Ru2TiAl (space group P4/mmm) / r²SCAN / cell volume per atom: 13.8 A^3/atom
Li4DyAl8 (space group I4/mmm) / r²SCAN / theoretical density: 3.16 g/cm^3 / signed distance to the hull of all other phases (positive above): 64 meV/atom / electronic DOS g(EF): 0.29 per eV per atom
thorium orthogermanate (space group P21/c) / HSE / E_f: -2.84 eV atom⁻¹
Zr2Pt7Au(001) (space group Amm2) / GGA-PBEsol / surface energy: 1.36 J/m2
Sc2HfFe5Co (space group P-3m1) / r²SCAN / E_f: -0.25 eV atom⁻¹
Li2MnTiO4 (space group P4122) / r2SCAN+U / net spin moment: 0.00 μB per atom
AgHg(BF4)F6 (space group R-3), (0001) surface / r2SCAN+rVV10 / semi-local DFT ionization potential (IP): 10.78 eV / electron affinity χ from a semilocal functional: 9.20 eV
LiCu4Mg10In5Te20 (space group I-4) / the study of doping limits (r2SCAN+rVV10, against HSE06's band edges) / p-type pinning level E_pin − E_VBM: 0.59 eV / n-type Fermi-level limit below EC: 0.64 eV / lower of the n-type and p-type doping limits: 0.59 eV
Mg4HfSn4GeF30 (space group P1) / r²SCAN / bulk modulus B: 24 GPa
Ga3SnRu4(BO3)8 (space group P-1) / r²SCAN (remark: the magnetic order is undecided) / largest atom-resolved magnetic moment: 0.47 Bohr magnetons / saturation magnetisation μ_0M_s: 0.10 T / absolute DOS spin polarization at EF: 100 % / FM stabilisation energy against the most favourable competing order: 0.1 meV per magnetic atom
Ti7Ta2Sn2C6As2 (space group R-3m) / r²SCAN / shear elastic modulus: 107 GPa / Young's modulus E: 267 GPa
aluminum(III) oxide (space group P-1) / r²SCAN / net spin moment: 0.00 μB per atom